formula  system  theory  remark  result
β-Si3N4(0001) with 6.0 NH2 and 6.0 NH per nm²  reaction N-SiH3* + N → N-SiH2* + NH (hydrogen abstraction by a radical; following N-H* + SiH3(NiPr2) → N-SiH3* + HNiPr2; the grafted Si is bonded to one NH of the surface), 1.50 nm² cell  r²SCAN+rVV10  -  ε_HOMO of the starting slab relative to the vacuum level -4.54 eV; lowest unoccupied eigenvalue of the slab prior to the step (E_vac = 0) -0.65 eV; change in the supercell dipole moment along the outward surface normal from the pre-reaction surface to the TS -0.15 e Å
amorphous SiO2 surface with 4.1 OH groups per square nanometer  reaction O-H* + SiH2(NHtBu)2 → O-SiH(NHtBu)2* + H2 (first ligand exchange), 1.45 nm² cell  r²SCAN+rVV10  one patch of a glass that a learned potential made  vacuum-referenced highest occupied level of the reacted slab once any volatile product has desorbed -5.99 eV; E_LUMO of the reacted slab vs. vacuum (any gas-phase product removed) -1.63 eV; outward dipole of the supercell after the reaction and removal of any gaseous by-product, minus that of the pre-reaction surface 0.22 e Å
HF adsorbed on clean Si(100)-p(2×2) with tilted dimers, 6.8 molecules nm⁻²  1.18 nm² cell  HSE06//r²SCAN+rVV10  a rebuilt layer, which a real surface needn't reach; r2SCAN+rVV10 missed its lab check on level shifts  valence band maximum of the slab relative to vacuum -6.55 eV; vacuum-aligned CBM energy of the slab -4.50 eV